Computed values

[r²SCAN+rVV10] Ge(100)-(2×1) passivated with one H per dimer atom, in which 4.7 H/nm² have been swapped for Br, 1.28 nm² cell: mean QTAIM (Bader) atomic charge of added Br bonded to 1 Ge = -0.43 e, r(Br-Ge), average bond length for added Br atoms bonded to 1 Ge = 2.314 Å
[r²SCAN+rVV10] α-quartz SiO2(10-10) with 7.6 vicinal silanols per nm², after replacing 0.8 OH per nm² by F, 1.31 nm² cell: mean QTAIM (Bader) atomic charge of added F bonded to 1 Si = -0.87 e, r(F-Si), average bond length for added F atoms bonded to 1 Si = 1.593 Å